At the r²SCAN+rVV10 level, Tl2HfSe3 in P21/m shows a ρ_calc of 8.22 g/cm3, an E_compound − E_competing phases of -10 meV/atom and an atomisation energy per atom of 4.28 eV atom⁻¹.
According to r2SCAN meta-GGA, InY2H2 in I4/mmm has a ρ_calc of 5.59 g/cm3, an atomisation energy per atom of 3.83 eV atom⁻¹ and a Fermi-level density of states of 0.246 per eV per atom.
According to optB86b-vdW, Bi2BrCl in C2/m has a ρ_calc of 6.85 g/cm3 and an E_compound − E_competing phases of 24 meV/atom.
According to r2SCAN meta-GGA, NaTaO2 in R3m has a ρ_calc of 8.96 g/cm3, an E_compound − E_competing phases of 45 meV/atom and an atomisation energy per atom of 6.09 eV atom⁻¹.